Computed values

C18H8N4O2 (space group C2/m), under 4 GPa pressure / rVV10 (remark: doubtful) / average electron effective mass 1.56 m_0
RbMg4Sb3 (space group P4/mmm), -1% uniaxial strain along [001] / DFT (PBEsol) / average electron effective mass 0.36 m_0
AgAlSnTe4 (space group I-4) / DFT (PBEsol) / average electron effective mass 0.31 m_0
BaTi2O5 (space group C2/m), at 8 GPa / r2SCAN meta-GGA / average electron effective mass 0.90 m_0
Sr4Hf3O10 (space group I4/mmm), -1% biaxial strain in the (110) plane / DFT (PBEsol) / average electron effective mass 0.48 m_0
aluminum selenide (space group I4_1md) / mBEEF / average electron effective mass 0.44 m_0
K2TlBr3 (space group Immm) / r2SCAN meta-GGA / average electron effective mass 0.53 m_0
Mg2Y2MnS6 (space group C2/m) / r2SCAN meta-GGA / average electron effective mass 0.52 m_0
C10H2F4O2S (space group P-1) / rVV10 / average electron effective mass 1.03 m_0
Ga3AlSe2S2 (space group P3m1) / PBEsol+D3(BJ) / average electron effective mass 0.52 m_0
PbCd2SSe2 (space group Cm), at the lattice parameters of HgCd2SSe2 / DFT (PBEsol) / average electron effective mass 0.52 m_0
KAuSe (space group P4/nmm) / HSE06 hybrid DFT / average electron effective mass 0.13 m_0
Na3Ba3Sb2Bi (space group P-62m) / DFT-LDA / average electron effective mass 0.20 m_0
C13H12Cl2N2OZn (space group P-1) / vdW-DF-cx (remark: doubtful) / average electron effective mass 6.49 m_0
NaCuC2 (space group P4/mmm) / MGGAC / average electron effective mass 0.36 m_0
SiO2 (space group Cc), +1.5% shear strain between [010] and [001] / DFT (PBEsol) / average electron effective mass 0.56 m_0 [experiment: SiO2 (amorphous): electron mass = 0.5 m_e (film, tunnelling effective mass, thermally grown thin oxide, Fowler-Nordheim tunnelling)]
carbon diselenide (space group P4_2/mnm), under 4.5 GPa pressure / rev-vdW-DF2 / average electron effective mass 0.52 m_0
CuInSiTe4 (space group I-4) / WC (remark: doubtful) / average electron effective mass 0.14 m_0
K3Mg2F7 (space group I4/mmm) / HLE17 / average electron effective mass 0.63 m_0
Sr2BiAsO2Te3 (space group Cm), at the lattice parameters of Sr2BiSbO2Te3 / r2SCAN meta-GGA / average electron effective mass 0.30 m_0
ordered Mg0.5Cd0.5O (space group P4/nmm) / SOGGA / average electron effective mass 0.21 m_0
K3Rb3H4F2 (space group C2) / vdW-DF2 / average electron effective mass 0.64 m_0
Ga3Al2P4As (space group R3m), (0001)-plane biaxial strain: +0.5% / TPSS / average electron effective mass 0.36 m_0
sulfur dioxide (space group Aea2), under 0.5 GPa pressure / HSE06+D3 / average electron effective mass 2.48 m_0